DFT results

1. clean monoclinic HfO$_{2}$($\bar{1}$11) slab, C atom (in C5HF6O2; bonded to 3 F and C; C-F 1.34 to 1.35 Å, C-C 1.55 Å) of reacted hexafluoroacetylacetone (enol) (split into C5HF6O2 (on Hf) and H (on O)), θ = 0.76 nm⁻²: HSE06 ΔSCF on r²SCAN+rVV10 geometries (remark: its lab check passed, but had no case like this; other products may be lower) C 1s core ionization energy (relative to the vacuum level of the surface with no adsorbate, calibrated using one experimental peak) 298.03 eV
2. substrate-free alpha-Al$_{2}$O$_{3}$ film (R$\bar{3}$c corundum) with (0001) orientation and 8 layers of cations, indexed with a = 4.8 Å, b = 4.8 Å, c = 13.0 Å, coverage of 2 H$_{2}$O per 20 Å² on each surface: r²SCAN+rVV10 (remark: not checked against measurements) avg. Bader charge of surface H$_{2}$O (no cation bonds) 0.00 e
3. (10$\bar{1}$0)-oriented 180° wall in LiNbO$_{3}$ (R3c), X-wall, c-plane equibiaxial strain of +3%: r²SCAN+rVV10 (remark: not checked against measurements) polarization change across the domain wall 155.9 μC/cm2, expansion normal to the domain wall -1 pm, largest Bloch-like polar displacement in the wall 0.000 Å
4. amorphous In-Ga-Zn-O (In:Ga:Zn = 3:1:2), O atom (neighbours Zn at 1.95 Å (which has 4 O), Zn at 2.00 Å (4 O), In at 2.14 Å (3 O), In at 2.25 Å (6 O); 3.32 Å from the defect) at an O vacancy (charge +1; the missing O was bonded to 1 In, 1 Ga and 2 Zn; nearest metals In at 1.8 Å, Zn at 2.2 Å, Zn at 2.6 Å, Ga at 3.0 Å and Ga at 3.6 Å): r2SCAN meta-GGA (remark: not checked against measurements; a learned potential made the glass; this form is never the stable one in HSE06) ¹⁷O isotropic hfcc -43.3 MHz, oxygen-17 principal hyperfine parameter A of smallest magnitude -33.1 MHz, intermediate-magnitude principal component of the oxygen-17 hyperfine interaction -33.3 MHz, oxygen-17 principal hyperfine parameter A of largest magnitude -63.5 MHz
5. the aqueous cleavage of the Si-O bond of Si(OH)2F-OSi(OH)3 (a cluster model of SiO2) by water (helped by acetic acid), 3 further explicit waters, etchant at 1 mol/L, an alternative to the lowest path found, associative path: ωB97M-V/SMD//B3LYP-D4 (remark: this method missed its lab check) maximum Gibbs energy rise from the reactants or any minimum to a later transition state at 25 °C 63.1 kJ mol⁻¹
6. am-InGaZnO$_{4}$, Zn atom (bonded to 5 O; 3.81 Å from the defect) at an O vacancy holding one H (charge -1; as H on metal; the missing O was bonded to 1 In and 3 Ga; nearest metals Ga at 2.0 Å, Ga at 2.2 Å, Ga at 2.5 Å, In at 2.5 Å and In at 2.9 Å): LAK on r²SCAN geometries (remark: such values missed their lab check; a learned potential made the glass; metals trap two of the electrons, and in HSE06 such forms are almost never as stable as charge +1) ⁶⁷Zn NMR quadrupolar coupling parameter C_Q 17.1 MHz
7. gas-phase electron-impact dissociative ionization W(CO)$_{4}$(PF$_{3}$) + e⁻ → PF$_{3}$⁺ + W(CO)$_{4}$ + 2e⁻: B2GP-PLYP-D3(BJ)//ωB97X-D3(BJ) (remark: not checked against measurements) thermodynamic threshold (T = 0 K) 13.19 eV
8. amorphous Ga-Zn oxide (Ga:Zn = 2:1), Zn atom (bonded to 4 O at 2.01 to 2.04 Å), defect-free, quenched sample 2: HSE06 on r²SCAN geometries (remark: such values missed their lab check; a learned potential made the glass) ⁶⁷Zn NMR quadrupolar coupling parameter C_Q 26.3 MHz
9. Hf(OEt)4 adsorbed on TiN(111), with a full layer of O in the places of the next N, and H on one O in three, coverage 0.62 per nm², reacted: HfC8H22O4 (with H2 from the surface, on O): rev-vdW-DF2 (remark: not checked against measurements; an idealized termination; counts from the monomer, though the vapour can be largely dimers; other products may be lower) reaction energy for chemisorption from the gas, with reaction at the surface (negative = exothermic) -2.33 eV
10. amorphous In-Ga oxide (In:Ga = 1:1), Ga atom (bonded to 5 O; 2.16 Å from the defect) at an O vacancy holding one H (charge +1; as H on metal; the missing O was bonded to 1 In and 2 Ga; nearest metals Ga at 1.8 Å, Ga at 2.2 Å, In at 2.5 Å, Ga at 2.8 Å and In at 3.6 Å): HSE06 on r²SCAN geometries (remark: such values missed their lab check; a learned potential made the glass) C_Q(⁷¹Ga) 29.3 MHz
11. free-standing ZrO$_{2}$ slab (parent phase: monoclinic P21/c, orientation: (001), cation layers: 6), each surface carrying 4 added H$_{2}$O per 27 Å²: r²SCAN+rVV10 (remark: not checked against measurements; some molecules are loosely bound and turn easily; sensitive to the arrangement of H) magnitude of the vacuum-level step across the film 0.01 eV, ΔIP vs. bare film (bulk VBM reference, mean of both surfaces) -0.79 eV
12. the gas-phase reaction InH2(SMe) → InH2 + SMe: a collision-limit estimate on ωB97M(2)//PBE0-D3(BJ) (remark: not checked against measurements) common logarithm of an upper bound on the high-pressure-limit rate constant in s⁻¹ at 200 °C -16.3, common logarithm of an upper bound on the high-pressure-limit rate constant in s⁻¹ at 300 °C -10.4, common logarithm of an upper bound on the high-pressure-limit rate constant in s⁻¹ at 400 °C -6.3
13. Ti–Sr pair (neutral atoms, isolated), in the lowest electronic state located: scalar-relativistic r²SCAN HOMO level at 1.2 Å separation -3.85 eV, HOMO level at 1.3 Å separation -3.14 eV, HOMO level at 1.4 Å separation -2.69 eV, HOMO level at 1.5 Å separation -2.40 eV, HOMO level at 1.6 Å separation -2.26 eV, HOMO level at 1.8 Å separation -2.80 eV
14. amorphous MoO$_{3}$, OH coverage 4.1 nm⁻² (native MoOx model), butanal adsorbed, supercell area of 1.46 nm²: transition-state theory on optB88-vdW//r²SCAN+rVV10 (remark: not checked against measurements; one patch of a glass that a learned potential made) Arrhenius activation energy E$_{a}$,des for desorption of the intact molecule, T = 250 °C 1.03 eV, log10(k$_{des}$/s⁻¹) for molecular desorption at 150 °C 5.2, log10(k$_{des}$/s⁻¹) for molecular desorption at 250 °C 7.6, log10(k$_{des}$/s⁻¹) for molecular desorption at 350 °C 9.2, log10(k$_{des}$/s⁻¹) for molecular desorption at 450 °C 10.3
15. Ru/Si-terminated RuSi(110) (CsCl structure) with one Si atom at a depth of 4.2 Å replaced by In: rev-vdW-DF2 (remark: this method missed its lab check on pure metals) substitution energy of In for Si (In referenced to gas-phase InH$_{3}$ minus 3/2 H$_{2}$, Si to solid Si) 0.07 eV
16. V_O defect in the TiN(001)–a-HfO$_{2}$–TiN(001) sandwich, 2-fold Hf-coordinated site in a-HfO$_{2}$, 4.3 Å from the electrode's outermost plane at interface 1, 8.6×10¹³ cm⁻²: r2SCAN meta-GGA (remark: one site in one model; only metastable here; only its sign was checked against measurements) ΔSBH for electrons (positive = increase in effective work function) -0.07 eV
17. carbon-doped oxide (SiCOH) with one CH3 for every three Si (amorphous Si$_{30}$C$_{10}$O$_{55}$H$_{30}$ model), one Xe atom, static geometry at the minimum-energy site of one simulation cell, centre 2.55 Å from the closest atom of the guest-free glass, closest contact Xe···H = 3.04 Å: r²SCAN+rVV10 (remark: the glass is a bond-switching model) Bader charge on Xe 0.03 e, maximum displacement d$_{max}$ of any glass atom 1.84 Å, glass-network distortion energy ΔE$_{dist}$ 0.03 eV
18. gas-phase reaction SnMe3(nPr) → SnHMe3 + propene: transition-state theory on CCSD(T)//PBE0-D3(BJ) (remark: not checked against measurements) log10 k∞ (s⁻¹) at 200 °C -22.0, log10 k∞ (s⁻¹) at 300 °C -15.8, log10 k∞ (s⁻¹) at 400 °C -11.4
19. rutile SnO2 (P42/mnm), vacancy on Sn's site, charge -4, no free-carrier scattering, 1e20 defects/cm³, averaged over directions: HSE06 (partly with r²SCAN force constants) + T-matrix and Boltzmann transport (remark: the same calculation in r2SCAN missed its lab check on dopants that give free carriers; the defect's scattering is probably a little low; the change in the bonds probably reaches beyond the atoms calculated; a lower structure may have been missed; this charge state may not be the stable one) κ$_{ph}$ at T = 200 K 33.4 W/m·K, κ$_{ph}$ at T = 400 K 20.0 W/m·K, κ$_{ph}$ at T = 600 K 14.6 W/m·K
20. CHCHCHCHC* + O* → CCHCHCHC* + OH* step on the (111) surface of Ir: harmonic transition-state theory on r²SCAN+rVV10//rev-vdW-DF2 (remark: the same calculation in rev-vdW-DF2 missed its lab check on barriers; a much lower path may exist) log10 of the forward rate coefficient in s⁻¹ per surface site at 200 °C, for unit coverages of the reactants -2.7, log10 of the forward rate coefficient in s⁻¹ per surface site at 300 °C, for unit coverages of the reactants 0.1, log10 of the forward rate coefficient in s⁻¹ per surface site at 400 °C, for unit coverages of the reactants 2.1, 300 °C reverse rate constant per site at unit coverages, log10(k/s⁻¹) -0.5
21. gas-phase reaction Hf(CH3)2Cp2 + SiF(OH)(OSiH3)2 → Hf(OSiF(OSiH3)2)(CH3)2Cp + CpH, second reactant: a molecular model of a silanol beside a fluoride; surface modeled: silica: PW6B95-D3(BJ)//ωB97X-D3(BJ) (remark: not checked against measurements) molar reaction enthalpy Δ$_{r}$H at T = 298 K -8.9 kJ mol⁻¹
22. (101) face of alpha-cristobalite SiO$_{2}$ carrying 4.9 hydroxyls per square nanometre as single silanols, Si atom (in C2H6Si; bonded to 2 C, and to O of the surface) of the adsorbed product of the step O-SiMe2(NMe2)* + H → O-SiMe2* + HNMe2 (earlier: SiMe2(NMe2)2 binds at O-H and loses NMe2 as HNMe2), θ = 0.61 nm⁻²: r²SCAN ΔSCF on r²SCAN+rVV10 geometries (remark: not checked against measurements; the product may have lower forms) Si 2p3/2 core-level shift relative to Si bonded to 2 N and 2 C in gas-phase SiMe2(NMe2)2 1.04 eV, initial-state part of the Si 2p3/2 shift (relative to Si bonded to 2 N and 2 C in gaseous SiMe2(NMe2)2) 1.55 eV, final-state (screening) part of the Si 2p3/2 shift (relative to Si bonded to 2 N and 2 C in gaseous SiMe2(NMe2)2) -0.51 eV
23. the reaction N2H4* → 2 NH2* on Mo(110) precovered with 2.7 CH2CHCH2 per nm², 1.12 nm² cell: harmonic transition-state theory on r²SCAN+rVV10//rev-vdW-DF2 (remark: the same calculation in rev-vdW-DF2 missed its lab check on clean surfaces' barriers; any barrier to entering the layer is left out) log10 of the reactive uptake coefficient at 300 °C, excluding site blocking by the layer 0.0
24. amorphous In-Ga-Zn-O (In:Ga:Zn = 2:1:2), In atom (with a share of the trapped electrons; neighbours O at 2.11, 2.14, 2.18, 2.22 and 2.43 Å; nearest metal In at 2.79 Å; 3.56 Å from the defect) at an O vacancy holding one H (charge -1; as H on metal; the missing O was bonded to 1 In, 1 Ga and 1 Zn; nearest metals Ga at 1.9 Å, Zn at 1.9 Å, In at 2.2 Å, In at 3.5 Å and Ga at 3.5 Å): r2SCAN meta-GGA (remark: not checked against measurements; a learned potential made the glass; it may ionize in a larger cell; metals trap two of the electrons, and in HSE06 such forms are almost never as stable as charge +1; without the cell's charged background, about 0.2 eV higher per unit of positive charge; with the core hole its sign may differ) initial-state In 1s core-level binding energy shift relative to the In average in the defect-free film 0.04 eV, initial-state chemical shift of the In 1s XPS binding energy from the same atom's defect-free value -0.16 eV